DFT results

## adlayer of cymene on Ru(10-15), 1.69 nm² cell, cymene: p-cymene
optB88-vdW//rev-vdW-DF2 results
remark: not checked against measurements
mean adsorption energy (per adsorbate, negative for favorable adsorption) at a surface density of 0.6 nm⁻²: -2.74 eV
mean adsorption energy (per adsorbate, negative for favorable adsorption) at a surface density of 1.2 nm⁻²: -2.56 eV
mean adsorption energy (per adsorbate, negative for favorable adsorption) at a surface density of 1.8 nm⁻²: -2.41 eV
mean adsorption energy (per adsorbate, negative for favorable adsorption) at a surface density of 2.4 nm⁻²: -1.86 eV